First-principles data

crystal; symmetry; system; method; remark; result; experimental value
W3ReS8; P-6m2, no. 187; external pressure of 1.5 GPa; GFN1-xTB (tight binding); doubtful: it relaxed to a cell whose proportions differ from the given one's by over 8%; cell volume per atom 17 Å³/atom; -
1T-SnSe2; -; -; PBE+D3(BJ); -; CBM effective mass 0.26 m_0; electron mass 0.4 m_e (trigonal)
TiCrBi; P-62m, no. 189; -; PBE; doubtful; "ρ 8.703 g/cm³; mean nearest-neighbour distance 2.780 Å; unit cell dimension a 7.181 Å; unit-cell parameter c 3.959 Å; average distance from the Bi site to its first coordination shell 2.819 Å"; -
GeBi4Te7; P-3m1, no. 164; -; LDA; doubtful: it includes the strain energy of another functional's geometry; formation enthalpy -0.2 eV/atom; formation enthalpy -231.7 kJ/mol (298 K, EMF)
GaAlNP; P3m1, no. 156; -; PBEsol; without LO-TO splitting; highest-frequency Γ mode without LO–TO splitting 543 1/cm; -
Ba2InAsO6; P4/mmm, no. 123; -; PBEsol; without LO-TO splitting; highest-frequency Γ mode without LO–TO splitting 718 1/cm; -
ScCu3Se3; R-3, no. 148; +3% biaxial strain parallel to (0001); r2SCAN; -; cell volume per atom 19 Å³/atom; -
ordered NiGe0.25Si0.75; P21, no. 4; -; r2SCAN; -; average nearest-neighbor distance at the 10-coordinate Ni site 2.490 Å; -
YScAlN3; Cm; +2% uniaxial strain along [010]; r2SCAN; -; "unit cell dimension a 16.51 Å; b-axis length 3.249 Å; unit-cell parameter c 5.486 Å; ρ 4.852 g/cm³; mean nearest-neighbour distance 2.186 Å; minimum first-shell distance around Al 2.065 Å"; -
α-FeSi2; -; uniaxial strain ∥ [100]: +1.5%; PBEsol; -; "D(E) averaged from about 0.2 eV below to about 0.2 eV above EF 0.397 states/eV per atom; average Fermi velocity 2.247 10⁵ m/s"; -
CoAg; P4/mmm, no. 123; -; PET-OMat-S (machine-learned potential); -; cell volume per atom 14 Å³/atom; -
NiInSn; F-43m; -; PET-OMat-S (machine-learned potential); without LO-TO splitting; highest-frequency Γ mode without LO–TO splitting 164 1/cm; -
HfVNb2N4; P2/m; +1.6% biaxial strain in the (100) plane; LDA; -; "D(E) averaged from about 0.2 eV below to about 0.2 eV above EF 0.557 states/eV per atom; strain-induced change in total energy 7.140 meV atom⁻¹; mean biaxial stress (tension positive) 7.303 GPa"; -
YAlN2; I41/amd; -; PET-OMat-S+D3(BJ) (machine-learned potential); -; lowest zone-center optical phonon frequency (negative if imaginary) -282.9 1/cm; -
Hf4CoIr3Sb4; P-43m, no. 215; uniaxial strain ∥ [111]: -1.5%; MACE-MPA-0 (machine-learned potential); -; "strain-induced change in total energy 2.494 meV atom⁻¹; tension-positive uniaxial stress -2.583 GPa"; -
PbGeCO; P3m1, no. 156; -; rev-vdW-DF2; -; "ρ 7.864 g/cm³; mean nearest-neighbour distance 2.065 Å; unit cell dimension a 3.330 Å; unit-cell parameter c 6.768 Å; average nearest-neighbor distance at the 4-coordinate Ge site 1.961 Å"; -
TiMoGe4; P2/c, no. 13; -; BLYP; -; D(E) averaged from about 0.4 eV below to about 0.4 eV above EF 0.515 states/eV per atom; -
ordered PbS0.5Se0.5; R-3m, no. 166; -; r2SCAN; -; "unit cell dimension a 4.297 Å; unit-cell parameter c 21.05 Å; ρ 7.778 g/cm³; mean nearest-neighbour distance 3.020 Å"; -
Li4AsH; I41/a, no. 88; uniaxial strain ∥ [001]: -2.25%; PBEsol; doubtful; static relative permittivity 20; -
Ga3AsSb2; I-4m2, no. 119; -3% biaxial strain parallel to (001); PET-OMat-S+D3(BJ) (machine-learned potential); -; "strain-induced change in total energy 13.76 meV atom⁻¹; mean biaxial stress (tension positive) -2.814 GPa"; -
TiSSe; P-3m1, no. 164; uniaxial strain ∥ [1-100]: -2%; PBE+D3(BJ); -; "unit cell dimension a 3.365 Å; unit-cell parameter c 11.45 Å; ρ 4.646 g/cm³; mean nearest-neighbour distance 2.460 Å; minimum first-shell distance around Ti 2.405 Å; distance from Ti to its farthest first-shell neighbor 2.529 Å"; -
LuGe2TaO6; P4/mmm, no. 123; -; MACE-MPA-0 (machine-learned potential); -; formation enthalpy -2.1 eV/atom; -
ordered Zr0.5Ti0.5Si; Pmn21, no. 31; -4.5% biaxial strain in (001), no Poisson relaxation; revPBE; -; D(E) averaged from about 0.2 eV below to about 0.2 eV above EF 0.305 states/eV per atom; -
MgSiO3; Pbcn; +2.4% biaxial strain in the (001) plane, other dimensions held; LDA; -; "directionally averaged hole effective mass (harmonic mean) 2.574 m_0; strain-induced change in total energy 9.775 meV atom⁻¹; mean biaxial stress (tension positive) 6.184 GPa"; -
AlInO3; R3c; -; MACE-MPA-0 (machine-learned potential); -; lowest zone-center optical phonon frequency (negative if imaginary) 139.5 1/cm; -
ordered CsSn0.5Ge0.5I3; P4/m, no. 83; -; WC; -; formation enthalpy -1.2 eV/atom; -
HfWV2S8; P2/m, no. 10; -; LDA; -; cell volume per atom 17 Å³/atom; -
Sc2BiAlO6; R3; +2% uniaxial strain along [0001], other dimensions held; PBEsol; -; "mean nearest-neighbour distance 2.010 Å; minimum first-shell distance around Al 1.944 Å; distance from Al to its farthest first-shell neighbor 1.986 Å"; -
CdSnCuO3; P4mm; -; PBE+D3(BJ); -; cell volume per atom 14 Å³/atom; -
Mn2Fe3PdNi4; P4mm, no. 99; uniaxial strain ∥ [110]: +1%; SevenNet-0 (machine-learned potential); -; cell volume per atom 12 Å³/atom; -
Ag5AuSn2; Amm2, no. 38; -; PBEsol; -; "ρ 11.10 g/cm³; mean nearest-neighbour distance 2.902 Å; unit cell dimension a 4.740 Å; b-axis length 5.939 Å; unit-cell parameter c 10.35 Å; average nearest-neighbor distance at the 12-coordinate Ag site 2.950 Å"; -
Ta4Ag; I4/mmm, no. 139; -; PBE; doubtful: it includes the strain energy of another functional's geometry; formation enthalpy 0.2 eV/atom; -